Simulation summary

Ag₃F₄(10-10) slab [P6₃/m, No. 176], terminated by Ag over AgF₂ / DFT-r2SCAN / work function 6.0 eV
Ba2Cu2ThS5 [C2/m], (10-1) surface, ending in half a plane of Cu over S and S / DFT-r2SCAN / tensile surface stress averaged over directions 0.3 N/m
Sc₃GaO₆ [R-3, No. 148], nickel-for-scandium substitution (Ni_Sc), in the growth that favours it most / r²SCAN with HSE06 band edges / formation energy with Fermi level in mid gap 0.53 eV
Ca₂FeN₂(001) slab [C2/m, No. 12], terminated by Fe over N / DFT-r2SCAN / outer atoms move out from slab middle (Fe) -0.18 Å
alpha-BaZn₂As₂ [Pnma, No. 62], barium-on-zinc antisite defect (Ba_Zn), site 4c at 0.05 0.25 0.62, in the growth that favours it most / r²SCAN with HSE06 band edges / formation energy with Fermi level in mid gap 2.73 eV
Ba₃NF₃ [P2₁/m, No. 11], vacant fluorine site (Va_F), site 2e at 0.65 0.25 0.61, in equilibrium with the phases into which the crystal would decompose / r²SCAN with HSE06 band edges (remark: further charges may be stable) / formation energy with Fermi level in mid gap 0.24 eV
La₂AgSi₂(001) slab [C2/m, No. 12], terminated by Ag over La and, on the other side, terminated by Si over La / DFT-r2SCAN / mean surface energy 0.94 J/m² / mean tensile surface stress averaged over directions 1.2 N/m
rhombohedral LaAlO3 [R-3c], N on O's site next to Si on Al's site / DFT-r2SCAN / transition level above valence band (+4/+1) 0.34 eV / transition level above valence band (+1/0) 1.04 eV
LaCuS2 [P21/c], La vacancy / r²SCAN with HSE06 band edges (remark: further charges may be stable) / unpaired electrons (charge +1) 0.00 / unpaired electrons (charge -1) 0.00 / unpaired electrons (charge -2) 1 / unpaired electrons (charge -3) 0.00
ordered Hf₀.₈₇₅Zr₀.₁₂₅O₂(11-3) slab [P-1, No. 2], terminated by 4 O over 4 O and 4 O, from the bulk band edges / DFT-r2SCAN / ionization energy 7.2 eV
Na₃NbS₄(100) slab [Fdd2, No. 43], terminated by half a plane of S over S, S, NaS, Na, NaNb, NaNb, Na, NaS, S, S, S, 2 S, S, Na, Nb, Na₄S₂, Nb, Na, S, 2 S, S, S, S, NaS, Na, NaNb, NaNb, Na, NaS, S, S, S, 2 S and S, from the bulk band edges / DFT-r2SCAN / ionization energy 6.6 eV
Sc₂OCl₂ [C2/m, No. 12] / r²SCAN+rVV10 / exfoliation energy 14.1 meV/Å² / exfoliation energy 31 meV/atom / layer ionisation energy 4.60 eV / layer electron affinity 4.24 eV